DFT results

Compound & Symmetry & System & lab value & Functional & Remark & Result \\
\hline
FeAl3 & P42/mnm & (111) surface, no spin & - & r2SCAN & may be polar & surface energy γ 1.85 J/m² \\
Rb2AuH & Fm-3m & - & - & r2SCAN & - & volume per atom 31.5 Å^3/atom \\
Ru$_2$PaY$_2$ & Fdd2 & - & - & linear response in r2SCAN & - & λ$_e$-ph 1.06 \\
HgMg$_2$Se$_3$ & P3m1 & - & - & r2SCAN & - & formation enthalpy -1.05 eV per atom \\
FeAgGe$_2$O$_6$ & C2/c & temperature: 300 & - & Boltzmann equation in the hybrid HSE06 & without scattering by spins & HSE06-BTE ⟨κ$_l$⟩ at 300 K 2.18 W/(m·K); LTC in the most thermally resistive direction at 300 K from the phonon Boltzmann equation at the HSE06 level 1.99 W/(m·K); κ$_L$,max/κ$_L$,min at 300 K (HSE06, BTE) 1.26 \\
Pb$_2$TlBr$_5$ & I4/mcm & (0 0 1) facet & - & r2SCAN+rVV10 & - & surface energy γ 0.21 J/m² \\
AuAs$_2$Te$_2$ & R-3m & - & - & r2SCAN+rVV10 & - & formation enthalpy 0.03 eV per atom \\
Ga$_3$CsSe$_5$ & P2$_1$/c & - & - & DD-r2SCANH with spin-orbit coupling & - & calculated E$_{gap}$ 3.64 eV \\
Y$_2$NaS$_3$ & P6$_3$/mmc & - & - & r2SCAN & - & shear modulus 31 GPa; modulus of elasticity 79 GPa \\
MgI$_2$ & Ibam & - & MgI2 (P-3m1): formation enthalpy = -364 kJ/mol (298 K) & HSE06 & - & formation enthalpy -1.17 eV per atom \\
LaP$_3$N$_6$ & Pbca & - & - & r2SCAN & - & bulk modulus B 116 GPa \\
Cu2SiTe3 & Cmc21 & - & - & HSE06 & - & calculated E$_{gap}$ 0.87 eV \\
PbGe$_3$O$_8$ & Cmmm & bands: hse06, direction: fastest, kelvin: 300, field: 300, length: 50 & - & ensemble Monte Carlo (on r2SCAN's valleys corrected by HSE06) & - & average electron velocity over the first 50 nm at 300 kV/cm 3.02 10⁷ cm/s; MC-simulated electron mobility μ$_n$ along the applied field 430 cm2/V·s \\
orthorhombic TiCaO$_3$ & Pnma & (1 2 0) facet & - & r2SCAN & - & surface energy γ 1.26 J/m² \\
ScBe$_2$SbO$_6$ & R-3 & - & - & r2SCAN & - & bulk modulus B 196 GPa \\
Be$_2$LaC$_2$ & P4/mbm & - & - & r2SCAN & - & crystal density 4.58 g/cc; cohesive energy per atom 5.43 eV per atom; DOS at the Fermi level 0.467 per eV per atom \\
AuZnCuSiTe$_4$ & I-4 & temperature: 300, bands: hse06, carriers: electrons, doping: 19 & - & strained cells' levels (r2SCAN, without spin-orbit coupling) & - & deformation potential constant E$_1$ for electrons 5.9 eV \\
Ca$_2$Te$_7$O$_{16}$ & C2 & temperature: 300 & - & HSE06 & - & lattice thermal conductivity along the most conductive direction at 300 K from the Boltzmann transport equation with HSE06 0.84 W/(m·K); Tr(κ$_L$)/3 of the isotope-pure crystal at 300 K from the phonon Boltzmann equation with HSE06 0.68 W/(m·K); 4ph share of the total scattering rate of heat-carrying phonons at 300 K (HSE06 phonon BTE) 23.2 %; Λ at κ$_{cum}$/κ$_L$ = 0.5 (HSE06 phonon BTE, 300 K) 8.2 nm; lattice thermal conductivity κ$_a$ at 300 K (Boltzmann transport, HSE06 hybrid functional) 0.67 W/(m·K); κ$_{ph}$,b (300 K, HSE06 BTE) 0.54 W/(m·K) \\
Pt2HfAl & P63/mmc & spin-orbit: if heavy & - & the Boltzmann equation for a metal (r2SCAN, scaled by Ziman's formula, with PBEsol's spin-orbit correction) & - & phonon contribution to the resistivity at 77 K from Ziman's formula with the r2SCAN functional and any spin-orbit coupling (SOC) correction 3.85 uOhm cm \\
W$_2$TaCsN$_6$ & I4$_1$/a & - & - & r2SCAN & - & formation enthalpy -0.71 eV per atom \\
Al$_3$Ru & Pm-3m & (2 2 1) facet & - & r2SCAN & - & surface energy γ 1.12 J/m² \\
BaNaBr$_3$ & Pnma & (1 2 1) facet & - & r2SCAN & - & VBM depth below vacuum 6.60 eV \\
PrNaS$_2$ & P4/mmm & - & - & HSE06 & 4f levels left out & calculated E$_{gap}$ 1.13 eV \\
InTl$_3$Sb$_2$Te$_2$Se$_4$ & P-3m1 & - & - & HSE06 & - & calculated min. direct gap 0.60 eV \\